| Compound | Space group | System | Method | Remark | Result | lab value |
|---|---|---|---|---|---|---|
| indium monoarsenide (InAs) | I4/m, #87 | - | r2SCAN | doubtful | DOS near E$_F$ (about ±0.2 eV) 0.429 states/eV per atom | - |
| ZnRh$_2$Si$_2$ | P4/mbm, #127 | - | HSE06 | without LO-TO splitting | highest-frequency Γ mode without LO–TO splitting 450 cm^-1 | - |
| NaICl2 | P63/mmc | - | r2SCANh+SOC | - | atomic volume 31.9 Å³/atom | - |
| fluorite-type CoSi2 | Fm-3m | +3% biaxial strain in the (110) plane | r2SCAN | - | ρ$_{calc}$ 4.948 g cm⁻³; mean NN distance 2.312 Å; shortest Si–X distance (X in the first shell) 2.312 Å; longest Si–X distance (X = first-shell neighbor) 2.340 Å; out-of-plane strain normal to (110) -2.985 % | unstrained CoSi2 (cubic, Fm-3m): density = 4.9 g/cm³ (298 K) |
| Al$_3$CuAs$_2$Se$_2$ | P-4m2, #115 | - | r2SCAN | doubtful | electron effective mass m* 0.44 m_e | - |
| SnGaAg$_2$Sr | I4mm, #107 | - | HSE06 | - | atomic volume 24.0 Å³/atom | - |
| LuCaNaF$_6$ | P3, #143 | - | vdW-DF-cx | - | electron effective mass m* 0.52 m_e | - |
| PbAl$_4$Ni | P4/mmm, #123 | - | PBEsol | - | DOS near E$_F$ (about ±0.2 eV) 0.429 states/eV per atom; G$_H$ 15.16 GPa; polycrystalline Young's modulus (Hill) 42.01 GPa; elastic stiffness c11 139.1 GPa; elastic stiffness c12 49.04 GPa; elastic stiffness c13 55.96 GPa | - |
| CrTi2SiC4 | P3m1 | - | r2SCAN+rVV10 | - | atomic volume 11.8 Å³/atom | - |
| CuGaC4N4 | P-43m | - | SevenNet-0 (machine-learned potential) | - | atomic volume 20.6 Å³/atom | - |
| Zn$_3$Hg$_2$Cd$_3$S$_8$ | P3m1, #156 | at a pressure of 1.5 GPa | PET-MAD-S 1.6+D3(BJ) (machine-learned potential) | - | atomic volume 22.4 Å³/atom | - |
| Ba$_4$SSe$_3$ | P4/mmm, #123 | - | LDA | - | B$_0$ 45 GPa | - |